hydroxylated α-cristobalite SiO2(101) (single silanols, 4.9 OH/nm²), band of the umbrella of CH3 bonded to Si (3 modes per cell) at the reacting site before the step O-SiMe3* + ZrCl4 → O-ZrCl3* + SiMe3Cl (earlier: SiMe3(NMe2) binds at O-H and loses NMe2 as HNMe2), simulation cell of 1.6 nm² | rev-vdW-DF2 (remark: such values missed their lab check in r2SCAN+rVV10) | harmonic vibrational frequency (intensity-weighted average): 1243 cm⁻¹